Simulation summary

compound; space group; case; method; result
Cs2KMoF6; Fm-3m; -; DD-PBE0; "calculated largest energy gap near the Fermi level 6.912 eV; calculated E_LUMO − E_HOMO 6.912 eV; maximum local spin moment 2.030 μB"
FrSbO3; R-3; P on the O site (PO), 1-in-18 replacement; DFT (PBEsol); "lattice parameter along the a axis 5.463 Å; lattice parameter c 27.60 Å; mean distance between the dopant and its 2 nearest neighbours 2.544 Å; per-atom volume change ΔV/V_0 3.501 %"